1. MgIr4Zn2Ga (P4/mmm): MACE-MPA-0 (machine-learned potential) minimum optical phonon frequency ω_min at the Γ point (imaginary modes negative) 60.18 cm-1
2. tetragonal AgHg2AlS4 (I-42m, No. 121): DFT-PBEsol (remark: doubtful: two programs disagree under PBEsol) κl,avg (300 K) 0.787 W/mK, κ_lat ⊥ c at 300 K 0.862 W/mK, c-axis lattice thermal conductivity at 300 K 0.637 W/mK, κl,avg (300 K, no isotope scattering) 0.788 W/mK